Calculated properties

formula & space group & case & functional & remark & result \\
\hline
TiC & Fm-3m & randomly placed Ti vacancies, 2.9 per 100 lattice sites, or 6% of the Ti sites, atoms at rest, averaged over directions & r2SCAN + Kubo-Greenwood on PBEsol geometries & not checked against measurements & ρ$_{0}$ 90.5 micro-ohm cm; specific residual resistivity of the defects ρ$_{0}$/c 31 μΩ cm per % of sites \\
a-Al$_{2}$O$_{3}$-coated a-InGaZnO$_{4}$ & - & O atom (bonded to 3 Al at 1.81 to 1.98 Å; 4.8 Å from the defect's centre; 1.0 Å into the amorphous Al2O3 from the interface) at an O vacancy (charge 0; 2.0 Å into the amorphous Al2O3 from the interface) in a stack & r2SCAN ΔSCF on HSE06 geometries & atoms' shifts narrowly missed their lab check; one small model of the interface; includes a wider rearrangement of the stack & E$_{B}$(O 1s, with defect) − E$_{B}$(O 1s, same atom without defect) 1.15 eV \\
TiN(111) + 1 ML O (next-layer N sites) + 1/3 ML H (on O) & - & reaction O-H* + SiMe2(NMe2)2 → O-SiMe2(NMe2)* + HNMe2 (SiMe2(NMe2)2 = bis(dimethylamino)dimethylsilane), 0.93 nm² supercell, gas pressure 10 Pa & transition-state theory on rev-vdW-DF2//r2SCAN+rVV10 & this method missed its lab check on sticking probabilities; from a constrained structure, not a true saddle; with estimated vibrations & lg(r$_{net}$ / s⁻¹) per site, competing pathways excluded, T = 150 °C -7.3; lg(r$_{net}$ / s⁻¹) per site, competing pathways excluded, T = 250 °C -6.3; lg(r$_{net}$ / s⁻¹) per site, competing pathways excluded, T = 350 °C -5.5; lg(r$_{net}$ / s⁻¹) per site, competing pathways excluded, T = 450 °C -4.9 \\
F/a-Al$_{2}$O$_{3}$ at 7.2 F atoms nm⁻² & - & C atom (bonded to O and Co; C-O 1.15 Å, C-Co 1.73 Å) of intact adsorbed CoCp(CO)2, coverage 0.90 × 10¹⁴ cm⁻² & PBEsol ΔSCF on r2SCAN+rVV10 geometries & its lab check passed, but had no case like this; one small patch, and a learned potential made the glass; the surface is metastable, as it has a lower form; a bond of the surface opens & carbon 1s ionisation energy referred to the adsorbate-free surface's vacuum level after calibration against a single measured line 293.47 eV \\
tetragonal-phase (P4mm) BaTiO$_{3}$(001) with SrO-terminated SrRuO$_{3}$(001) top and bottom contacts shorted together & - & 17 cation planes thick, ending in TiO2, cubic perovskite SrRuO3 strained to fit the film, abrupt single-domain model, with Hf in place of all the outermost cations at its top interface, at the bottom electrode & PBEsol on r2SCAN+rVV10 geometries & the same calculation in r2SCAN+rVV10 missed its lab check; a band edge may be pinned at the Fermi level; includes any change in the interface's bonding & ΔΦ$_{B}$ for electrons (P away from electrode − P toward electrode) 0.72 eV \\
cation-deficient wurtzite GaN with 4.17% of cation sites vacant to compensate O on 12.5% of anion sites & - & Ga$_{46}$N$_{42}$O$_{6}$ cell at its equilibrium lattice parameters & r2SCAN+rVV10 & - & V per cation 22.55 Å³; lattice parameter ratio c/a 1.627; average internal structural parameter u 0.3774 \\
Rh(C2H4)2Cp adsorbed on Rh(211) & - & - & detailed balance with unit sticking on optB88-vdW//rev-vdW-DF2 & the same calculation in rev-vdW-DF2 missed its lab check on binding energies; some starts fell apart, so it may be short-lived & log10 k$_{des}$(200 °C) in s⁻¹ -12.2; log10 k$_{des}$(300 °C) in s⁻¹ -6.8; log10 k$_{des}$(400 °C) in s⁻¹ -3.0 \\
structurally rearranged, initially clean (001) face of monoclinic HfO$_{2}$ with 5.7 oxygen atoms per square nanometer each replaced by 2 F & - & reaction O(surface) + 2 HF(g) → 2 F(surface) + H2O(g), lateral cell area of 1.05 nm² & RPBE//r2SCAN+rVV10 & not checked against measurements & mean differential reaction energy over the range from zero to this coverage -1.77 eV; mean ΔE$_{rxn}$ from 2.8 nm⁻² up to this coverage -1.41 eV \\